PBEsol ΔSCF on r2SCAN+rVV10 geometries gives a Hf atom (in Cl3Hf; bonded to 3 Cl, and to 2 F and O of the surface) of reacted HfCl4 (split into Cl3Hf (on F, O and Zn) and Cl (on Zn)) on fluorinated wurtzite ZnO(10-10), with 11.9 F per nm² (coverage 0.75 per nm²) (remark: its lab check passed, but had no case like this; the surface is metastable, as it has a lower form; its calibration, in a metal, may not carry over; other products may be lower; less sure, as electrons probably drifted into a level that the hole pulls down; less sure for a transition metal in a compound) a Hf 4f7/2 binding energy (referenced to the vacuum level of the adsorbate-free surface, calibrated to one measured line) of 23.58 eV.
RPBE//rev-vdW-DF2 predicts that an adsorbed layer of SiCl on Si-terminated TaSi2(10-12) (supercell area of 1.53 nm²) (remark: not checked against measurements; the surface itself rearranges) has a mean formation energy per adsorbate at 5.2 per nm², referenced to SiH4(g), HCl(g) and H2(g) of -0.98 eV, a mean formation energy per adsorbate at 6.5 per nm², referenced to SiH4(g), HCl(g) and H2(g) of -0.85 eV, a mean formation energy per adsorbate at 10.5 per nm², referenced to SiH4(g), HCl(g) and H2(g) of -0.32 eV and a mean formation energy per adsorbate at 11.1 per nm², referenced to SiH4(g), HCl(g) and H2(g) of -0.23 eV.